Simulation summary

[PET-OMAD-S (machine-learned potential)] ZrP (zirconium monophosphide) in Fm-3m, no. 225: shear modulus (Hill average) = 59.21 GPa, Young's modulus (Hill average) = 155.5 GPa, elastic constant C11 = 332.3 GPa, elastic constant C12 = 41.66 GPa, elastic constant C44 = 29.12 GPa, highest zone-centre vibration of the computed cell = 347.6 cm⁻¹
[PBEsol] ZrPtAl in P63/mmc, no. 194 (remark: without LO-TO splitting): highest zone-center phonon frequency = 324 cm⁻¹